Calculated properties

formula	symmetry	system	method	remark	result	lab value
La2Ni3PtGe4	C222	Si substituting for Ge (site 1 of 3), 1 in 12	DFT-r2SCAN	-	unit cell dimension a 5.945 angstrom; lattice constant b 5.957 angstrom; unit cell dimension c 9.886 angstrom; average distance from the dopant site to its 4 nearest neighbors 2.355 angstrom; atomic volume change ΔΩ/Ω0 -0.513 %	-
FeMn2V3	P4/mmm, tetragonal	-	PET-OMat-S (machine-learned potential)	-	formation enthalpy -0.26 eV atom⁻¹	-
Ga5Mn2	P4/mbm, tetragonal	(100) slab, 8.7 Å film	SevenNet-0 (machine-learned potential)	-	E_surf 0.90 J/m²	-
Si35C33O2	P3	far pair	DFT-PBEsol	doubtful: the cell isn't fully relaxed	E_int of the pair (< 0 for attraction) 0.639 eV	-
YMg5Ba4	-	(110) film, about 12 Å thick (on the ordered crystal's own axes), with La for the outermost Ba	DFT-PBEsol	-	density of states within about 0.2 eV of the Fermi energy 1.200 states/eV per atom	-
ordered Mg0.5Cd0.5S0.75Se0.25	Cm, monoclinic	(010) slab, 8.2 Å film	TASK	-	calculated E_gap 3.90 eV	-
15R-ZnS	-	C dopant on a S site (site 4 of 5), 20% C	LDA+U	doubtful: the moment doesn't fit the electron count, so bands are partly filled on this k-mesh	net magnetic moment of the simulation cell (spin only) 0.561 Bohr magnetons; maximum local spin moment 0.173 Bohr magnetons	-
ZnLiKTe2	C2/m, monoclinic	(100) slab, 12.0 Å film	SCAN+rVV10	-	electron affinity χ 2.43 eV	-
Sc8Ge3BiTe4	R-3m, rhombohedral	neutral missing Te atom (site 2 of 2), 32-atom cell, from the pure elements	PET-OMAD-S (machine-learned potential)	-	energy of formation 3.71 eV	-
Yb2MnSe4	I41/amd	Bi substituting for Mn, 1 in 4	DFT-HSE06	4f moments left out	net magnetic moment of the simulation cell (spin only) 14.88 Bohr magnetons; maximum local spin moment 4.445 Bohr magnetons	-
Ir4MgSr2Sb3	P-4m2, tetragonal	Pb dopant on a Sb site (5-fold site), 1 in 12	r2SCAN-L	-	substitutional energy 1.05 eV	-
Nb8Pd	-	(001) film, about 14 Å thick ({110} on the underlying cubic axes)	DFT (LDA)	-	density of states within about 0.2 eV of the Fermi energy 1.105 states/eV per atom	-
Sc2S3	P-3m1, trigonal	sheet, 1 layer	rev-vdW-DF2	-	calculated lowest direct band-gap energy E_dir 2.379 eV	bulk Sc2S3 (Fddd): band gap 2.8 eV
WPt6Au	P4/mmm	Cu substituting for Au, 1 in 4	DFT-PBEsol	-	density of states within about 0.4 eV of the Fermi energy 0.738 states/eV per atom	-
AlGaTe3	Cc, monoclinic	-	DFT-PBEsol	-	formation enthalpy -0.32 eV atom⁻¹	-
SnS2	I-42d	Sb substituting for Sn, 1 in 10	PBEsol+D3	doubtful: it includes the strain energy of another functional's geometry	substitutional energy 1.65 eV	-
CsKSnF6	P3m1	-	DFT-PBEsol	-	GH 7.71 GPa; Young's modulus E in the Hill approximation 20.86 GPa; ω_max(Γ) of the simulation cell 540.7 1/cm; Voigt-Reuss-Hill Poisson ratio ν_VRH 0.353; polycrystalline longitudinal sound velocity 2.822 km s⁻¹	-
Cu2NiPd	R-3m, rhombohedral	(10-10) slab, 6.7 Å film	HISS	-	density of states within about 0.2 eV of the Fermi energy 0.225 states/eV per atom; DOS spin polarization near EF -3.95 %; maximum local spin moment 0.993 Bohr magnetons	-
CaTl2Br4	C2/m	(001) surface, 15.8 Å film	DFT-r2SCAN	-	electron affinity χ 2.48 eV	-
InGaAlAs3	P3m1	-	DFT-r2SCAN	-	mean atomic volume 24.6 Å3/atom	-
WNbTa2C2	P3m1, trigonal	-	r2SCAN+SOC	-	calculated E_gap 0.00 eV	-
TaZr3Si2	Fmm2, orthorhombic	(110) slab, 6.8 Å film	DFT-r2SCAN	-	electron work function 3.36 eV	-
Ti2MoSb	P4/mmm	(110) surface, 12.0 Å film	DFT-PBEsol	-	electron work function 4.39 eV	-
beta-GaS	-	Mo dopant on a S site, 1 in 16	PBE0	-	net magnetic moment of the simulation cell (spin only) 4 Bohr magnetons; maximum local spin moment 3.225 Bohr magnetons	-